Fe4Co3Ni (space group Pmmm) was studied in DFT (r2SCAN), where its volume equals 11 Å³ per atom.
A neutral Al vacancy (site 1 of 3) in Ti2Al5 (space group P-1) (28-atom cell) was studied in hybrid DFT (HSE06), where its density of states within about 0.4 eV of the Fermi level equals 0.463 states/eV per atom.